Calculations on ZrCp(NMe2)3 adsorbed on bare β-Ga2O3(010) (non-dissociative adsorption, θ = 0.73 nm⁻²) with r²SCAN+rVV10 (remark: the surface is metastable, as it has a lower form; a bond of the surface opens) yield a shortest adsorbate–surface Zr–O distance of 2.18 Å, a shortest adsorbate–surface N–Ga distance of 1.89 Å, a maximum change in Zr–N bond length upon adsorption of 0.361 Å, a maximum change in Zr–C bond length upon adsorption of 0.081 Å and a maximum change in C–N bond length upon adsorption of 0.046 Å.